PBEsol predicts that CdBe₃SSe₃ (space group R3m) has a density of 4.517 g/cm³, a mean distance to the nearest neighbour of 2.237 Å, a lattice constant a of 7.498 Å, a lattice constant c of 9.251 Å and a mean distance from the Be site to its 4 nearest neighbours of 2.240 Å.

PBEsol gives MnFeAu₂ (space group Pmmm) a formation energy of 0.1 eV/atom.